DFT results

amorphous hafnium barium aluminum oxynitride (Hf$_{0.71}$Ba$_{0.17}$Al$_{0.12}$O$_{1.18}$N$_{0.393}$) by r²SCAN+rVV10 (remark: a learned potential made the glass) → density 8.123 g/cm³, Young's modulus 114 GPa, mean coordination of the cations 5.96, mean bond length 2.249 Å, formation energy -3.07 eV/atom
a-Zr$_{0.31}$Al$_{0.29}$Hf$_{0.23}$Ta$_{0.17}$O$_{1.94}$ by r²SCAN+rVV10 (remark: a learned potential made the glass) → density 6.429 g/cm³, Young's modulus 127 GPa, mean coordination of the cations 5.83, mean bond length 2.029 Å, formation energy -3.43 eV/atom
amorphous Ge36Ga22Te42 by DFT-r2SCAN (remark: a learned potential made the glass) → static dielectric constant 20.2
a-Sb$_{0.55}$Se$_{0.28}$Ge$_{0.09}$Te$_{0.08}$ by r²SCAN with HSE06's shift (remark: a learned potential made the glass; this method failed a lab check: Tauc gap, between like materials) → computed Tauc gap 0.484 eV
amorphous boron aluminum oxynitride (B$_{0.56}$Al$_{0.44}$O$_{0.766}$N$_{0.49}$) by r²SCAN with HSE06's shift (remark: a learned potential made the glass) → computed Tauc gap 4.90 eV, refractive index at 633 nm 1.745
amorphous Ge23Sb12Se65 by r²SCAN+rVV10 (remark: a learned potential made the glass) → density 4.432 g/cm³, Young's modulus 15.9 GPa, mean coordination 2.59, mean bond length 2.450 Å, formation energy -0.194 eV/atom
amorphous silicon aluminum oxynitride (Si$_{0.78}$Al$_{0.22}$O$_{0.667}$N$_{0.815}$) by DFT-r2SCAN (remark: a learned potential made the glass) → static dielectric constant 7.42
a-Ta$_{0.17}$Te$_{0.83}$O$_{2.08}$ by DFT-r2SCAN (remark: a learned potential made the glass) → static dielectric constant 25.2
a-Se$_{0.6}$Sb$_{0.22}$As$_{0.18}$ by r²SCAN with HSE06's shift (remark: a learned potential made the glass) → refractive index at 1550 nm 3.163
a-In$_{0.63}$Al$_{0.32}$W$_{0.05}$O$_{1.58}$ by DFT-r2SCAN (remark: a learned potential made the glass) → static dielectric constant 14.7
a-Zr$_{0.33}$Hf$_{0.27}$Y$_{0.21}$Ti$_{0.19}$O$_{1.89}$ by r²SCAN with HSE06's shift (remark: a learned potential made the glass) → computed Tauc gap 4.58 eV, refractive index at 633 nm 2.142
a-Se$_{0.52}$Sb$_{0.2}$Si$_{0.17}$As$_{0.11}$ by r²SCAN+D3 (remark: a learned potential made the glass) → formation energy -0.222 eV/atom
a-Se$_{0.73}$As$_{0.14}$Te$_{0.13}$ by r²SCAN with HSE06's shift (remark: a learned potential made the glass) → refractive index at 1550 nm 3.060
a-Se$_{0.82}$Ge$_{0.11}$In$_{0.07}$ by r²SCAN+rVV10 (remark: a learned potential made the glass) → density 4.476 g/cm³, Young's modulus 15.9 GPa, mean coordination 2.45, mean bond length 2.436 Å, formation energy -0.112 eV/atom
a-Te$_{0.87}$S$_{0.08}$Sb$_{0.05}$ by r²SCAN with HSE06's shift (remark: a learned potential made the glass) → refractive index at 1550 nm 5.173
amorphous As31Se40Te29 by DFT-r2SCAN (remark: a learned potential made the glass) → static dielectric constant 18.7
amorphous Ge43Sb6S28Te23 by r²SCAN+rVV10 (remark: a learned potential made the glass) → density 4.673 g/cm³, Young's modulus 31.7 GPa, mean coordination 2.92, mean bond length 2.530 Å, formation energy -0.0691 eV/atom
a-Mg$_{0.65}$Si$_{0.35}$O$_{1.35}$ by DFT-r2SCAN (remark: a learned potential made the glass) → formation energy -2.914 eV/atom
a-Ti$_{0.87}$Pb$_{0.13}$O$_{1.87}$ by r²SCAN with HSE06's shift (remark: a learned potential made the glass) → computed Tauc gap 3.83 eV, refractive index at 633 nm 2.405
a-Ge$_{0.68}$Pb$_{0.14}$La$_{0.1}$Ti$_{0.08}$O$_{1.81}$ by r²SCAN with HSE06's shift (remark: a learned potential made the glass) → computed Tauc gap 4.42 eV, refractive index at 633 nm 1.879
a-La$_{0.64}$Si$_{0.2}$Hf$_{0.16}$O$_{1.68}$ by DFT-r2SCAN (remark: a learned potential made the glass) → static dielectric constant 21.1
a-Al$_{0.77}$Hf$_{0.17}$Sr$_{0.06}$O$_{1.56}$ by DFT-r2SCAN (remark: a learned potential made the glass) → static dielectric constant 10.7
a-SnInZnO$_{x}$ (Sn:In:Zn = 68:18:14) by r²SCAN+rVV10 (remark: a learned potential made the glass) → density 6.553 g/cm³, Young's modulus 123 GPa, mean coordination of the cations 5.71, mean bond length 2.079 Å, formation energy -1.74 eV/atom
a-SnInGaO$_{x}$ (Sn:In:Ga = 58:24:18) by r²SCAN+rVV10 (remark: a learned potential made the glass) → density 6.398 g/cm³, Young's modulus 116 GPa, mean coordination of the cations 5.61, mean bond length 2.067 Å, formation energy -1.79 eV/atom